We ran DFT (r2SCAN) on carbon-site boron complexed with a fluorine interstitial defect in 4H-silicon carbide (4H polytype, charge +2, on the C site with 4 Si at 1.89 Å, atom: F with 1 B at 1.41 Å and 1 Si at 1.85 Å, part of the defect) and found that its ground-state partial charge on fluorine from Bader analysis is -0.97 e.
When a Zn atom (bonded to 4 O; 2.57 Å from the defect) at an O vacancy (charge 0; the missing O was bonded to 4 Zn; nearest metals Zn at 1.2 Å, Zn at 1.5 Å, Zn at 2.6 Å, Zn at 3.0 Å and Zn at 3.0 Å) in amorphous indium zinc oxide with an atomic In:Zn ratio of 1:3 is calculated with DFT (r2SCAN) (remark: such values missed their lab check; a learned potential made the glass; it may ionize in a larger cell; includes a lasting rearrangement of the glass), the C_Q(⁶⁷Zn) is 23.4 MHz and the η (EFG) is 0.54.
When Hf0.25Zr0.75O2:Sr (Pca2₁, 3.12% cation-site substitution, 1.56% of O sites vacant for charge balance) (fully relaxed, one Zr24Hf7SrO63 SQS, uniform switching through the tetragonal P4_2/nmc structure) is calculated with HSE06 on r²SCAN+rVV10 geometries, the theoretical band gap (at the transition state) is 5.3 eV.
When Al_i in amorphous La2Hf2O7 (q = +3, EF = Eg/2 above the VBM, average of the lowest-energy sites of all cells) is calculated with r²SCAN+rVV10 on r²SCAN geometries (remark: not checked against measurements; a learned potential made the glass), the incorporation energy with respect to bulk Al is -3.77 eV and the solution energy (atomic Al reference) is -7.50 eV.
When the decomposition of surface-bound Rh(CH2CHCH2)(CO)2 to surface-bound Rh(CH2CHCH)(CO)2 and H on Rh(211) with 7.5 coadsorbed NH per nm² (surface cell area 1.07 nm²) is calculated with r²SCAN+rVV10//rev-vdW-DF2 (remark: the same calculation in rev-vdW-DF2 missed its lab check on clean surfaces' barriers; the layer rearranges into a higher form than its reference, and a lower one may exist; the slab's lower magnetic state isn't used), the activation energy from the adsorbed reactant is 1.08 eV and the apparent activation energy relative to the gas-phase reactant is -1.64 eV.
When gaseous Zn(iBu) (name: isobutylzinc) is calculated with binary-encounter-Bethe (BEB) theory on Hartree-Fock orbitals with an ωB97M-V threshold (remark: this method missed its lab check), the maximum total ionisation cross section by electron impact is 14.1 Å².
We ran HSE06-D3//r²SCAN+rVV10 on SiH(NMe2)3 adsorbed on hydroxylated bixbyite In2O3(111), with 3.4 bridging OH per nm² (molecularly adsorbed at 0.56 per nm²) (remark: not checked against measurements; at best metastable, as a reacted form is lower in r2SCAN+rVV10) and found that its E_ads (negative for stable adsorption) is -1.26 eV.
We ran DFT (r2SCAN) on an In atom (bonded to 5 O; 2.67 Å from the defect) at interstitial H (charge +1; as a hydroxyl; nearest metals Zn at 2.4 Å, Ga at 2.5 Å, Ga at 2.5 Å, In at 2.7 Å and In at 2.8 Å) in a-InGaZnO (In:Ga:Zn = 1:4:1) (remark: such values missed their lab check, which had only other elements; a learned potential made the glass) and found that its nuclear quadrupole interaction constant C_Q(¹¹⁵In) is -90 MHz and its η (EFG) is 0.66.
We ran hybrid DFT (HSE06) on B on Ga's site next to interstitial H in zinc-blende GaAs (F-43m) (charge 0, spin 1/2, about C3v symmetry, nucleus: As with 4 Ga at 2.44 to 2.46 Å, 3.74 Å from the atom with the most spin, mean of 3 alike) (remark: the isotropic part lacks core polarization; in a test radical the isotropic part was over 25% off the all-electron value) and found that its arsenic-75 hyperfine tensor eigenvalue with the smallest absolute value is 40.3 MHz, its intermediate-magnitude principal value of the ⁷⁵As hyperfine tensor is 42.1 MHz and its largest-magnitude principal value of the ⁷⁵As hyperfine tensor is 68.9 MHz.
We ran DFT (r2SCAN) on a Zn atom (bonded to 4 O; 3.53 Å from the defect) at interstitial H (charge -1; as H on metal; nearest metals Zn at 1.8 Å, In at 2.0 Å, Zn at 2.8 Å, Zn at 3.0 Å and In at 3.0 Å) in amorphous In-Zn oxide (In:Zn = 1:2) (remark: such values missed their lab check; a learned potential made the glass; usually not the lowest form at this charge) and found that its C_Q(⁶⁷Zn) is -14.8 MHz and its η (EFG) is 0.53.
When gaseous Zr(vinyl)(NMe2)3 (name: tris(dimethylamido)(vinyl)zirconium) is calculated with binary-encounter-Bethe (BEB) theory on Hartree-Fock orbitals with an ωB97M-V threshold (remark: not checked against measurements), the maximum total ionisation cross section by electron impact is 33.0 Å² and the electron energy at the peak of the ionisation cross section is 74 eV.
When a parallel bilayer of CdI2-type PbCl2 in AbC AbC stacking (anion positions in capital letters, lowest atomic plane first) is calculated with HSE06 on r²SCAN+rVV10 geometries (remark: not checked against measurements), the theoretical band gap is 3.9 eV.